Simulation summary

[PBEsol] ordered NbAs0.25P0.75 in #5, uniaxial [010] strain of +3% (remark: doubtful): density of states within about 0.2 eV of the Fermi level = 0.145 states/eV per atom
[GFN1-xTB (tight binding)] niobium tungsten sulfide (NbWS4), nanosheet, -2% in-plane uniaxial strain perpendicular to the shortest lattice vector: density of states within about 0.2 eV of the Fermi level = 0.746 states/eV per atom, energy relative to the unstrained cell = 2.454 meV/atom, uniaxial stress, positive in tension = -1.502 N/m